Simulation summary

The N–S complex (N_Si–S_Si) in Si (charge state +1, C_3v symmetry) was studied in PBEsol at r2SCAN's lattice, where its mean distance from N to 3 Si neighbours (for the defect's N, 64-site cell, one k-point) equals 1.839 Å and its mean distance from S to 3 Si neighbours (for the defect's S, 64-site cell, one k-point) equals 2.313 Å. a free pair of neutral nitrogen and oxygen atoms (stationary O atom bombarded by N at the stated lab energy, classical treatment, repulsive wall only, lowest state found) was studied in scalar-relativistic r2SCAN (remark: not checked against measurements), where its nuclear stopping cross section (at 188 eV) equals 106 eV Å², its nuclear stopping cross section (at 563 eV) equals 184 eV Å², its nuclear stopping cross section (at 1875 eV) equals 246 eV Å² and its nuclear stopping cross section (at 5626 eV) equals 247 eV Å². D8m W₅Si₃ (r2SCAN-optimized geometry) was studied in LAK + Boltzmann transport with a constant mean free path (remark: the same calculation in r2SCAN missed its lab check), where its apparent carrier density from the size of the mean Hall coefficient at 295 K equals 1.90 ×10²² cm⁻³ and its Hall mobility at 295 K per nm of mean free path equals 2.08 cm²/(V s). Within r2SCAN+rVV10, a Si atom (bonded to 4 F) of intact adsorbed SiF4 on bare AlN(10-10) surface (adsorbed at a surface density of 1.08 × 10¹⁴ per cm²) (remark: at best metastable, as a reacted form is lower) is found to have a shortest bond length Si-F of 1.54 Å, a longest bond length Si-F of 1.59 Å and a height above the adsorbate-free surface's top heavy atom of 2.6 Å. Within HSE06 on r2SCAN geometries, a Zn atom (bonded to 4 O; 2.81 Å from the defect) at an O vacancy holding one H (charge +1; as H on metal; the missing O was bonded to 3 In and 1 Zn; nearest metals In at 2.0 Å, In at 2.3 Å, In at 2.5 Å, Zn at 2.6 Å and Zn at 2.6 Å) in a-In-Zn-O (cation ratio In:Zn = 1:1) (remark: such values missed their lab check; a learned potential made the glass) is found to have a quadrupole coupling C_Q of ⁶⁷Zn of -21.4 MHz. Within ωB97X-D3(BJ), gaseous CuCl(OH) (name: chloro(hydroxo)copper) is found to have a Hirshfeld charge on the Cu atom of 0.57 e, a Hirshfeld charge on the Cl atom of -0.35 e, a Hirshfeld charge on the hydroxo ligand of -0.22 e, a Hirshfeld spin population on the Cu atom of 0.55, a Hirshfeld spin population on the Cl atom of 0.12 and a Hirshfeld spin population on the hydroxo ligand of 0.33. An In atom (neighbours O at 2.10, 2.13, 2.15, 2.17, 2.27 and 2.62 Å; nearest metal Zn at 2.76 Å) in a-In-Zn-O (cation ratio In:Zn = 2:1) (quenched structure 1, no defects) was studied in HSE06 ΔSCF on r2SCAN geometries (remark: not checked against measurements; a learned potential made the glass), where its core-level In 3d binding-energy shift (relative to its element's mean in the defect-free film) equals -0.06 eV. the reaction Ru(acac)3* + H* → Ru(acac)2* + Hacac* on Ru(0001) precovered with 7.5 H per nm² (1.59 nm² cell, Hacac: acetylacetone (enol), acac: acetylacetonate) was studied in RPBE//rev-vdW-DF2 (remark: the barrier may be too low, as DFT didn't follow the whole path; DFT didn't follow the whole path), where its activation barrier from the separately adsorbed reactants equals 1.65 eV. Within DFT-r2SCAN, the As vacancy at the As core of the 30° Shockley partial in GaAs in F-43m (Burgers vector 1/6⟨112⟩, line along ⟨110⟩, glide plane (111), core structure: glide set, with its core atoms paired along the line, one defect per 16.0 Å of line) (remark: not checked against measurements) is found to have a transition level above the bulk valence band (+1/-1, in the bulk) of 0.57 eV and a transition level above the bulk valence band (-1/-3, in the bulk) of 0.81 eV. the asymmetric 22.6° grain boundary (13 -11 3)/(7 13 -9) (Σ13) in fcc Cu was studied in PBEsol + Landauer transport (remark: the same calculation in r2SCAN missed its lab check; a form of nearly equal energy has another resistance), where its specific resistance equals 0.184 fΩ m², its mean electron reflection probability (incident from the (13 -11 3) grain) equals 19.1 %, its mean electron reflection probability (incident from the (7 13 -9) grain) equals 15.7 % and its Landauer conductance per area equals 0.9445 ×10¹⁵ S/m². a single Co atom adsorbed on monolayer 1T-HfS₂ was studied in HSE06+D3(BJ)//r2SCAN+rVV10 (remark: the same calculation in r2SCAN+rVV10 missed its lab check on metal adatoms), where its adsorption energy from the free atom (negative if bound) equals -2.586 eV. an isolated pair of neutral I and Ta atoms (lowest electronic state found, head-on collision, by centre-of-mass energy) was studied in scalar-relativistic CCSD(T) (remark: not checked against measurements; lacks spin-orbit coupling, which matters here; less sure, as one determinant describes the pair poorly), where its distance of closest approach (at 1 eV) equals 2.050 Å and its distance of closest approach (at 3 eV) equals 1.967 Å. 3.12 cat.% La + 3.12 cat.% Sc co-doped tetragonal HfO₂ (P42/nmc) with compensating O vacancies on 1.56% of O sites (σ = 0, single SQS configuration, Hf₃₀LaScO₆₃) was studied in DFT-PBEsol (remark: not checked against measurements; the tetragonal cell is distorted, and is tetragonal only on average), where its shortest edge of the pseudocubic cell equals 5.079 Å, its middle edge of the pseudocubic cell equals 5.082 Å and its longest edge of the pseudocubic cell equals 5.151 Å. Within r2SCAN-D4//ωB97X-D3(BJ), the gas-phase dissociative electron attachment e⁻ + SiCpMe3 → SiMe3⁻ + Cp (remark: not checked against measurements) is found to have a thermochemical threshold energy at 0 K of 2.28 eV. Au migration by the vacancy mechanism in RuAl in Pm-3m (on Ru's site, paired with a vacancy of Ru) was studied in DFT-r2SCAN (remark: not checked against measurements), where its solute-vacancy binding energy (positive if they attract) equals 0.21 eV. the gas-phase reaction V(NMe2)4 + HF → VF(NMe2)3 + HNMe2 was studied in transition-state theory on ωB97M-V//PBE0-D3(BJ) (remark: not checked against measurements; the reactants first form a complex; the barrier from the reactants' complex may be much higher), where its log10 of the rate per molecule in s⁻¹ under 100 Pa of the co-reactant (200 °C) equals 5.9, its log10 of the rate per molecule in s⁻¹ under 100 Pa of the co-reactant (300 °C) equals 5.3 and its log10 of the rate per molecule in s⁻¹ under 100 Pa of the co-reactant (400 °C) equals 4.9. SrHg2In2 in I4/mmm (r2SCAN structure) was studied in DFT-PBEsol, where its mean Fermi velocity equals 9.50 ×10⁵ m/s. calcium- and hafnium-codoped wurtzite GaN, with 25% and 25% of cation sites occupied, respectively (zero stress, one Ga₂₄Ca₁₂Hf₁₂N₄₈ special quasirandom structure (SQS), single-domain) was studied in r2SCAN+rVV10 (remark: this method missed its lab check), where its piezoelectric constant d33 equals 27.3 pm/V, its piezoelectric constant d31 equals -10.5 pm/V, its piezoelectric constant d15 equals -4.1 pm/V and its piezoelectric constant d33,f of a clamped film (along c) equals 12.56 pm/V. Within transition-state theory on HSE06-D3(BJ)//r2SCAN+rVV10, RuO4 adsorbed on a full inhibitor layer of acetylacetone (enol) (bound by Hacac + NH2* → C5H7O2* + NH3; 3.4 per nm²), less one molecule per cell, on a-Si₃N₄ slab terminated by NH₂ (4.3 nm⁻²) and NH (4.3 nm⁻²) (surface cell area 1.16 nm²) (remark: not checked against measurements; one patch of a glass that a learned potential made; the slab has a lower form; with estimated vibrations) is found to have a Arrhenius activation energy of molecular desorption (250 °C) of 0.38 eV, a log10 of the rate constant of molecular desorption in s⁻¹ (150 °C) of 10.9, a log10 of the rate constant of molecular desorption in s⁻¹ (250 °C) of 11.8 and a log10 of the rate constant of molecular desorption in s⁻¹ (350 °C) of 12.3. Within DFT-r2SCAN, an O atom (bonded to 2 In, 1 Ga and 1 Zn; 2.43 Å from the defect) at interstitial H (charge +1; as a hydroxyl; nearest metals Zn at 2.4 Å, Zn at 2.4 Å, In at 2.5 Å, Ga at 2.6 Å and Ga at 2.9 Å) in InGaZnO₄ quenched into the amorphous state at 3 K ps⁻¹ (remark: such values missed their lab check; a learned potential made the glass; includes a lasting rearrangement of the glass) is found to have a quadrupole coupling C_Q of ¹⁷O of -1.86 MHz and a field-gradient asymmetry η of 0.61. Within DD-RSH-CAM, Pt replacing Mo (Pt_Mo) in molybdenite (MoS₂) in P6₃/mmc (remark: a charge may not be stable) is found to have a highest stable charge of 1 e and a lowest stable charge of -2 e. the process GaH₂(NH₃)(g) + e⁻ → GaH(NH₃)(g) + H⁺(g) + 2e⁻ was studied in r2SCAN-D4//ωB97X-D3(BJ) (remark: not checked against measurements), where its thermochemical threshold energy at 0 K equals 15.74 eV. A primary knock-on carbon atom in cubic C in Fd-3m ([0.69 1 -0.38] recoil in a 184-atom cell at 0 K, 4-fold C coordination, launched 54° from the vector to a bonded neighbour, initial line of flight passing 0.8 Å from the C atom 4.3 Å ahead) was studied in r2SCAN molecular dynamics (remark: not checked against measurements; from the kinematics of one head-on collision with a free atom), where its minimum Xe ion energy to give the threshold recoil (for any lasting damage) equals 146 eV and its minimum electron energy to give the threshold recoil (for any lasting damage) equals 204 keV. Within optB88-vdW//rev-vdW-DF2, the (110) facet of CoAl, Al/Co-terminated, with adsorbed N(CH₃)₃ (supercell area of 0.91 nm²) (remark: not checked against measurements) is found to have a mean adsorption energy per adsorbate (negative if bound) (1.1 per nm²) of -1.02 eV and a mean adsorption energy per adsorbate (negative if bound) (2.2 per nm²) of -0.83 eV.